At the PBEsol level, the neutral point defect V_Si in willemite-II silicon nitride (28-atom simulation cell) shows a net spin magnetisation per cell of 4 μ_B and a maximum atom-resolved spin moment of 0.422 μ_B.
According to r2SCAN, Se substituting for Cl in SrBiO2Cl (Cmcm) (25% Se) has a net spin magnetisation per cell of 1 μ_B and a maximum atom-resolved spin moment of 0.429 μ_B.
At the WC level, a neutral W vacancy in WO3 (P4/mmm) (under +2% of biaxial strain in the (001) plane, 32-atom cell) shows a net spin magnetisation per cell of 5.909 μ_B and a maximum atom-resolved spin moment of 0.747 μ_B.
According to HSE06, the point defect Br_Se (site 3 of 4) in W2SSe2Te (No. 156) (25% Br substitution) (remark: doubtful) has a net spin magnetisation per cell of 0.114 μ_B and a maximum atom-resolved spin moment of 0.065 μ_B.
According to PBEsol, the point defect N_O (next to 4 Be) in ZnBe3O4 (No. 38) (1 out of 16) has a net spin magnetisation per cell of 1 μ_B and a maximum atom-resolved spin moment of 0.741 μ_B.
At the PBE level, a neutral Hf vacancy (site 2 of 2) in Hf3ZrO8 (Pmm2) (24-atom cell) shows a net spin magnetisation per cell of 4 μ_B and a maximum atom-resolved spin moment of 0.644 μ_B.
According to WC, Ba substituting for La in La2O3 (C2/m) (under -4.5% of biaxial strain in the (11-20) plane, 25% Ba) (remark: doubtful) has a net spin magnetisation per cell of 0.000 μ_B and a maximum atom-resolved spin moment of 0.000 μ_B.
According to PBE, a neutral Li interstitial in KSn2Cl5 (Fmmm) (32-atom cell) (remark: doubtful) has a net spin magnetisation per cell of 1 μ_B.
According to PBE+D3(BJ), the point defect Fe_Mo in ordered W0.5Mo0.5S2 (No. 187) (+2% biaxial strain in the (0001) plane, 1/4 doping) (remark: doubtful) has a net spin magnetisation per cell of 2.017 μ_B and a maximum atom-resolved spin moment of 1.834 μ_B.
At the PBE+D3 level, the point defect B_Si in La2Si3O9 (No. 176) (1 out of 6) shows a net spin magnetisation per cell of 1 μ_B and a maximum atom-resolved spin moment of 0.393 μ_B.
According to LDA, the point defect Ge_Ga (site 3 of 5) in Ga5InP6 (No. 156) (1 out of 15) (remark: doubtful) has a net spin magnetisation per cell of 0.200 μ_B and a maximum atom-resolved spin moment of 0.021 μ_B.
At the r2SCAN level, the point defect Mo_V in zinc metavanadate (No. 5) (1 out of 8) shows a net spin magnetisation per cell of 1 μ_B and a maximum atom-resolved spin moment of 0.306 μ_B.
According to PBE, Sb substituting for Se in Zn3SSeTe (P3m1) (1 in 4) (remark: doubtful: the moment doesn't fit the electron count, so bands are partly filled on this k-mesh) has a net spin magnetisation per cell of 0.548 μ_B and a maximum atom-resolved spin moment of 0.096 μ_B.
At the PBE level, the neutral point defect V_Be in wurtzite beryllia (+2.4% biaxial strain in the (0001) plane, 36-atom supercell) shows a net spin magnetisation per cell of 2 μ_B and a maximum atom-resolved spin moment of 0.333 μ_B.
According to r2SCAN, the point defect P_Se in ordered MgS0.5Se0.5 (No. 115) (1 out of 8) has a net spin magnetisation per cell of 0.998 μ_B and a maximum atom-resolved spin moment of 0.300 μ_B.
According to PBE, the neutral point defect V_O (site 3 of 6) in MoZrHf2O8 (No. 38) (24-atom simulation cell) has a net spin magnetisation per cell of 4.001 μ_B and a maximum atom-resolved spin moment of 1.677 μ_B.
At the LDA level, the neutral point defect V_Hf in rutile hafnia (24-atom simulation cell) (remark: doubtful: the moment doesn't fit the electron count, so bands are partly filled on this k-mesh) shows a net spin magnetisation per cell of 3.659 μ_B and a maximum atom-resolved spin moment of 0.563 μ_B.
According to r2SCAN, the neutral point defect V_N (next to 3 Si) in Zr3Si3N8 (No. 146) (28-atom simulation cell) has a net spin magnetisation per cell of 0.999 μ_B and a maximum atom-resolved spin moment of 0.083 μ_B.
At the LDA level, the neutral point defect V_Y in Y3SiF5 (No. 189) (27-atom simulation cell) (remark: doubtful) shows a net spin magnetisation per cell of 0.962 μ_B.
At the PBE level, a neutral Cd vacancy in wurtzite CdTe (P63mc) (36-atom cell) (remark: doubtful) shows a net spin magnetisation per cell of 0.491 μ_B and a maximum atom-resolved spin moment of 0.046 μ_B.
According to PBEsol, the point defect Te_Br in Na4AsBr (No. 139) (1 out of 4) (remark: doubtful) has a net spin magnetisation per cell of 0.406 μ_B and a maximum atom-resolved spin moment of 0.059 μ_B.
At the HSE06 level, Zn substituting for B in c-BN (1 in 27) (remark: doubtful) shows a net spin magnetisation per cell of 0.250 μ_B and a maximum atom-resolved spin moment of 0.027 μ_B.
According to PBE+D3(BJ), a neutral N vacancy (site 1 of 4) in In3GaN4 (P3m1) (32-atom cell) (remark: doubtful) has a net spin magnetisation per cell of 0.000 μ_B and a maximum atom-resolved spin moment of 0.000 μ_B.
At the HSE06 level, the point defect Ge_Sn in Sn4Cu3O12 (No. 204) (25% Ge substitution) shows a net spin magnetisation per cell of 1 μ_B and a maximum atom-resolved spin moment of 0.355 μ_B.